crystal; space group; method; remark; result
AlInOY4; Cmcm, No. 63; DFT-r2SCAN; -; "elastic constant (C44) 31.8 GPa; elastic constant (C55) 50.8 GPa; elastic constant (C66) 31.7 GPa"
GeMg5Rh6; Immm, No. 71; DFT-r2SCAN; -; "electrons per atom (filled shells, Rh 4d) 8.8; band centre from the Fermi level (filled shells, Rh 4d) -2.00 eV; electrons per atom (filled shells, Ge 4s) 1.4; band centre from the Fermi level (filled shells, Ge 4s) -9.37 eV; electrons per atom (filled shells, Ge 4p) 2.9; band centre from the Fermi level (filled shells, Ge 4p) -4.04 eV"
FeNdSi2; Cmcm, No. 63; DFT-r2SCAN; -; states at the Fermi level 0.38 per eV per atom
Ge2Nb2V; P4/mbm, No. 127; DFT-r2SCAN; -; "mean Bader basin volume (Nb) 15.6 Å³; mean Bader basin volume (V) 12.8 Å³; mean Bader basin volume (Ge) 18.0 Å³"
Cu2F7Tl3; I4/mmm, No. 139; DFT-r2SCAN; -; volume 15.6 Å³/atom
K2O17Ti8; C2/m, No. 12; DFT-HSE06; -; theoretical band gap 4.52 eV
CaPd2Si4Y; Amm2, No. 38; DFT-r2SCAN; -; "nearest neighbours (Pd–Si) 2.38 Å; nearest neighbours (Si–Si) 2.38 Å; nearest neighbours (Y–Si) 3.09 Å; nearest neighbours (Ca–Si) 3.10 Å"
C5H6Cl2GaN; P-1; r²SCAN+rVV10; -; electron effective mass 6.30 m_e
LiSrSmS3; C2/m; DFT-HSE06; 4f levels left out; theoretical band gap 2.46 eV
CrF9Ti2; C2, No. 5; r²SCAN+U; -; "electrons per atom (filled shells, Cr 3d) 3.8; band centre from the valence band top (filled shells, Cr 3d) -4.34 eV; electrons per atom (filled shells, Ti 3d) 1.9; band centre from the valence band top (filled shells, Ti 3d) -3.70 eV; electrons per atom (filled shells, F 2p) 5.6; band centre from the valence band top (filled shells, F 2p) -5.92 eV"
C4H12N2O13Sr2; P-1, No. 2; r²SCAN+rVV10; -; "nearest neighbours (O–H) 0.97 Å; nearest neighbours (C–H) 1.09 Å; nearest neighbours (O–N) 1.25 Å; nearest neighbours (C–O) 1.26 Å; nearest neighbours (Sr–O) 2.49 Å"
MgTaCo2; P4/mmm; DFT-r2SCAN; -; "absorption of a small sphere in water (400 to 700 nm) 11 μm²/μm³; absorption of a small sphere in water (700 to 1350 nm) 5.1 μm²/μm³"